Computed values

Compound, Symmetry, Method, Result
monoclinic Rb₂SiTe₂Se, C2/m, r²SCAN+rVV10, mean Bader basin volume (Rb) 30.6 Å³; mean Bader basin volume (Si) 13.2 Å³; mean Bader basin volume (Te) 55.9 Å³; mean Bader basin volume (Se) 41.1 Å³
orthorhombic TaNb₆V, Cmmm, r²SCAN, mean Bader basin volume (Ta) 19.5 Å³; mean Bader basin volume (Nb) 17.9 Å³; mean Bader basin volume (V) 14.1 Å³